formula  space group  method  atomic volume [Å³/atom]
Y3Ga  Cmmm  PBEsol  26.7